Calculated properties

With HISS, we obtain for a MgCd<sub>2</sub>SSe<sub>2</sub>(010) slab (Cmc2<sub>1</sub>, #36) (10.9 Å film) a computed band gap of 3.0 eV.
With r²SCAN, we obtain for Hf<sub>8</sub>NiGe<sub>3</sub> (P422, #89) a computed band gap of 0.0 eV.
With vdW-DF-cx, we obtain for BaSb (P-1) a computed band gap of 0.0 eV.
Calculations on an Au<sub>4</sub>InGa<sub>2</sub>(10-11) slab (R-3m, #166) (10.9 Å film) with HISS yield a computed band gap of 0.0 eV.
With HSE06, we obtain for CaLaZn (I4mm, #107) a computed band gap of 0.0 eV.
With HSE06, we obtain for the (001) surface of Hf4NbN4 (I4/m) (9.1 Å film) a computed band gap of 0.0 eV.
With HSE06, we obtain for the (100) surface of ScV2 (I4/mmm) (7.9 Å film) a computed band gap of 0.0 eV.
With MS2, we obtain for a CsBr<sub>2</sub>(110) slab (I4/mmm, #139) (13.8 Å film) a computed band gap of 2.7 eV.
With HSE12s, we obtain for an ordered Cd<sub>0.5</sub>Hg<sub>0.5</sub>Te(001) slab (Pnma, #62) (12.0 Å film) a computed band gap of 1.5 eV.
With HSE06+D3(BJ), we obtain for Ta<sub>2</sub>S (P4/nmm, #129) a computed band gap of 0.0 eV.
With HSE06, we obtain for the (100) surface of TlNbOF4 (C2) (9.3 Å film) a computed band gap of 5.2 eV.
With HSEsol, we obtain for an Ag<sub>8</sub>In(100) slab (I4/mmm, #139) (13.0 Å film) a computed band gap of 0.0 eV.
Calculations on a Lu<sub>2</sub>MoO<sub>6</sub>(101) slab (I-42m, #121) (11.6 Å film) with r²SCAN yield a computed band gap of 3.5 eV.
With r²SCAN+SOC, we obtain for an Y<sub>5</sub>ScAl<sub>4</sub>(110) slab (P4/mmm, #123) (5.0 Å film) a computed band gap of 0.0 eV.
With HISS, we obtain for the (100) surface of Pb5Se4Te (I4/mmm) (8.7 Å film) a computed band gap of 1.5 eV.
With HSE12s, we obtain for a MgIrRhAl(110) slab (F-43m, #216) (10.7 Å film) a computed band gap of 0.0 eV.